First-principles data

trigonal WMo<sub>3</sub>S<sub>4</sub>Se<sub>4</sub> (space group P3m1), neutral point defect V<sub>Se</sub> (site 1 of 4), 36-atom cell, from the pure elements
functional: PBE+D3(BJ)
defect formation enthalpy ΔH<sub>f</sub>: 2.8 eV

tetragonal ordered Hf<sub>0.5</sub>Zr<sub>0.5</sub>O<sub>2</sub> (space group P-4m2), neutral point defect Cu<sub>i</sub>, 24-atom cell, from the pure elements
functional: PBEsol
defect formation enthalpy ΔH<sub>f</sub>: 5.7 eV

tetragonal Lu<sub>2</sub>Si<sub>4</sub>TaNbO<sub>16</sub> (space group P-4m2), neutral point defect V<sub>Si</sub> (site 1 of 3), 24-atom cell, from the pure elements
functional: SevenNet-0 (machine-learned potential)
defect formation enthalpy ΔH<sub>f</sub>: 10.0 eV

beta-germanium nitride (space group P6<sub>3</sub>/m), neutral point defect N<sub>i</sub>, 28-atom cell, Ge-rich
functional: PBEsol
defect formation enthalpy ΔH<sub>f</sub>: 4.5 eV

NbC (space group P63/mmc), neutral O interstitial, 36-atom cell, Nb-rich
functional: PBE
defect formation enthalpy ΔH<sub>f</sub>: 1.2 eV

Hf9W4S (space group P63/mmc), neutral Hf-on-W antisite (next to 6 Hf and 6 W), 28-atom cell, from the pure elements
functional: PET-OMAD-S (machine-learned potential)
defect formation enthalpy ΔH<sub>f</sub>: 1.0 eV

tetragonal zirconium silicon sulfide (space group P4/nmm), neutral point defect V<sub>S</sub>, 24-atom cell, from the pure elements
functional: PBE
remark: doubtful: it includes the strain energy of another functional's geometry
defect formation enthalpy ΔH<sub>f</sub>: 3.4 eV

hexagonal KSnAs (potassium tin arsenide) (space group P6<sub>3</sub>mc), neutral point defect Li<sub>i</sub>, 24-atom cell, from the pure elements
functional: PBEsol+D3(BJ)
remark: doubtful: it includes the strain energy of another functional's geometry
defect formation enthalpy ΔH<sub>f</sub>: 0.2 eV

orthorhombic InAlAsSb (space group Pmm2), neutral point defect Sb<sub>Al</sub>, 32-atom cell, from the pure elements
functional: PET-OMat-S (machine-learned potential)
defect formation enthalpy ΔH<sub>f</sub>: 1.5 eV

MgZn3O4 (space group Amm2), neutral Zn vacancy (site 1 of 2), 32-atom cell, from the pure elements
functional: PBE
remark: doubtful: it includes the strain energy of another functional's geometry
defect formation enthalpy ΔH<sub>f</sub>: 5.5 eV

δ-tungsten mononitride, neutral point defect C<sub>i</sub>, 36-atom cell, W-rich
functional: r2SCAN
defect formation enthalpy ΔH<sub>f</sub>: 2.6 eV

MoSTe, neutral point defect Te<sub>S</sub> in a sheet, 36-atom cell, from the pure elements
functional: PBE
defect formation enthalpy ΔH<sub>f</sub>: 0.6 eV

rhombohedral PdNiSi<sub>4</sub> (palladium nickel silicide) (space group R-3m), neutral point defect V<sub>Ni</sub>, 24-atom cell, from the pure elements
functional: PBEsol
defect formation enthalpy ΔH<sub>f</sub>: 2.3 eV

NbSe2, neutral Se vacancy in a sheet, 36-atom cell, Se-rich
functional: PBEsol
defect formation enthalpy ΔH<sub>f</sub>: 1.9 eV

trigonal Ga<sub>4</sub>PAs<sub>2</sub>Sb (space group P3m1), neutral point defect As<sub>Ga</sub> (next to 3 As and 1 P), 32-atom cell, from the pure elements
functional: PBE
defect formation enthalpy ΔH<sub>f</sub>: 1.8 eV

orthorhombic SnSSe (space group Imma), neutral point defect Sn<sub>i</sub>, 24-atom cell, from the pure elements
functional: PET-OMat-S (machine-learned potential)
defect formation enthalpy ΔH<sub>f</sub>: 0.2 eV

monoclinic Sc<sub>3</sub>GaAlN<sub>5</sub> (scandium gallium aluminum nitride) (space group Cm), neutral point defect V<sub>Sc</sub> (site 3 of 3), 30-atom cell, from the pure elements
functional: r2SCAN
defect formation enthalpy ΔH<sub>f</sub>: 9.6 eV

rhombohedral InBP<sub>2</sub> (space group R3m), neutral point defect V<sub>In</sub>, 28-atom cell, from the pure elements
functional: SevenNet-0 (machine-learned potential)
defect formation enthalpy ΔH<sub>f</sub>: -2.7 eV

monoclinic chromium thiophosphate (space group C2/m), neutral point defect V<sub>Cr</sub>, 36-atom cell, from the pure elements
functional: rVV10
defect formation enthalpy ΔH<sub>f</sub>: 3.5 eV

hexagonal InAlS<sub>3</sub> (indium aluminum sulfide) (space group P6<sub>3</sub>/mmc), neutral point defect V<sub>In</sub>, 30-atom cell, from the pure elements
functional: PET-OMat-S (machine-learned potential)
defect formation enthalpy ΔH<sub>f</sub>: 4.7 eV

CaZn2Si2 (space group Imm2), neutral Si vacancy (4-fold site), 25-atom cell, from the pure elements
functional: optB88-vdW
remark: doubtful: it includes the strain energy of another functional's geometry
defect formation enthalpy ΔH<sub>f</sub>: 0.4 eV

AlBN2 (space group R3m), neutral N vacancy (next to 1 Al and 3 B), 28-atom cell, from the pure elements
functional: r2SCAN
remark: doubtful
defect formation enthalpy ΔH<sub>f</sub>: 4.9 eV

orthorhombic ordered K<sub>0.2</sub>Na<sub>0.8</sub>Cl (space group Immm), neutral point defect H<sub>i</sub>, 30-atom cell, from the pure elements
functional: PBE
remark: doubtful: it includes the strain energy of another functional's geometry
defect formation enthalpy ΔH<sub>f</sub>: 2.5 eV

tetragonal ordered Mg<sub>0.5</sub>Zn<sub>0.5</sub>O (space group P-4m2), neutral point defect V<sub>O</sub>, 32-atom cell, from the pure elements
functional: PBEsol
defect formation enthalpy ΔH<sub>f</sub>: 4.8 eV